harmonic transition-state theory on rev-vdW-DF2 run on SiH4* → SiH3* + H* on Si-terminated Mo3Si(110) with 17.7 Si/nm² preadsorbed, 1.35 nm² surface supercell (remark: this method missed its lab check on clean surfaces' barriers; the surface itself rearranges; the layer rearranges into a lower form than its reference; the saddle has no imaginary mode on a rigid slab; the search may have missed a lower arrangement of the layer) finished: log10 of the reverse rate constant in s⁻¹ at 300 °C, per site at unit coverages = 1.3
harmonic transition-state theory on rev-vdW-DF2 run on the reaction Ir(C2H4)2(Cp)* → Ir(C2H4)2* + (Cp)* on Ir(211) (remark: this method missed its lab check on barriers; the saddle has no imaginary mode on a rigid slab; it probably has a faster way to split) finished: log10 of the reverse rate constant in s⁻¹ at 300 °C, per site at unit coverages = 5.6
harmonic transition-state theory on r2SCAN+rVV10//rev-vdW-DF2 run on reaction CoCp(CO)2* → Co(cyclo[CCHCHCHCH])(CO)2* + H* on Co(0001) (remark: the same calculation in rev-vdW-DF2 missed its lab check on barriers; a ligand is bound by another atom than usual; its magnetic state may differ from rev-vdW-DF2's; an adsorbate's ring lies on the surface, and has nearly left its metal; a lower path, on which other bonds change too, may exist) finished: log10 of the reverse rate constant in s⁻¹ at 300 °C, per site at unit coverages = 4.8
harmonic transition-state theory on r2SCAN+rVV10//rev-vdW-DF2 run on the reaction Ni(iPr-dad)* → Ni* + iPr-dad* on Al-terminated Ni2Al3(10-11), iPr-dad: 1,4-diisopropyl-1,4-diazabutadiene (remark: the same calculation in rev-vdW-DF2 missed its lab check on barriers; the surface itself rearranges; the barrier may be far too high, as the top wasn't joined to the reactant; no saddle, as the path falls straight to the products) finished: log10 of the reverse rate constant in s⁻¹ at 300 °C, per site at unit coverages = 8.6
harmonic transition-state theory on RPBE//rev-vdW-DF2 run on the reaction HCHO* → CH2* + O* on Ru(0001) precovered with 11.8 O per nm², 1.02 nm² cell (remark: the barrier may be too high, as the path starts above the reactants' lowest state; the layer rearranges into a higher form than its reference, and a lower one may exist) finished: log10 of the reverse rate constant in s⁻¹ at 300 °C, per site at unit coverages = 0.6, log10 of the unblocked reaction probability per gas-surface encounter at 300 °C (no blocking by the layer) = -21.2
harmonic transition-state theory on RPBE//rev-vdW-DF2 run on reaction MoCp(CO)2(NO)* + O* → Mo(CO)2(NO)* + cyclo[CH(O)CHCHCHCH]* on Mo(111) (remark: the path's real top is probably higher; only an estimate, as no saddle converged) finished: log10 of the reverse rate constant in s⁻¹ at 300 °C, per site at unit coverages = -0.3
harmonic transition-state theory on optB88-vdW//rev-vdW-DF2 run on iodine loss from adsorbed SiBrI3 (SiBrI3* → SiBrI2* + I*) on the Si/Ti-terminated C54-TiSi2(131) slab with bulk axes a < b < c (remark: the same calculation in rev-vdW-DF2 missed its lab check on barriers; it probably has a faster way to split; an earlier saddle may be higher; a reactant or product has no intact minimum; further bonds break past the saddle) finished: log10 of the reverse rate constant in s⁻¹ at 300 °C, per site at unit coverages = 2.5
harmonic transition-state theory on optB88-vdW//rev-vdW-DF2 run on the reaction Ti(HI)(NH)I3* → Ti(NH)I3* + HI* on N/Ti-terminated TiN(100) (remark: the same calculation in rev-vdW-DF2 missed its lab check on barriers; a lower minimum than the products' lies just after the saddle) finished: log10 of the reverse rate constant in s⁻¹ at 300 °C, per site at unit coverages = 11.3
harmonic transition-state theory on RPBE//rev-vdW-DF2 run on dissociation of adsorbed cyclo[CH(SiI2)CHCHCHCH] into cyclo[CH(SiI)CHCHCHCH]* and I* on Co/Si-terminated CoSi2(110) (remark: no saddle, as the path falls straight to the products) finished: log10 of the reverse rate constant in s⁻¹ at 300 °C, per site at unit coverages = 10.4
harmonic transition-state theory on optB88-vdW//rev-vdW-DF2 run on Si3H8* → SiH3SiHSiH3* + H* on NiSi(111) (Ni/Si-terminated) with 0.6 nm⁻² of preadsorbed 1,4-diisopropyl-1,4-diazabutadiene, 1.54 nm² cell, iPr-dad: 1,4-diisopropyl-1,4-diazabutadiene (remark: the same calculation in rev-vdW-DF2 missed its lab check on clean surfaces' barriers; getting through the layer probably has a higher barrier; no saddle, as the path falls straight to the products) finished: log10 of the reverse rate constant in s⁻¹ at 300 °C, per site at unit coverages = 0.7, log10 of the unblocked reaction probability per gas-surface encounter at 300 °C (no blocking by the layer) = 0.0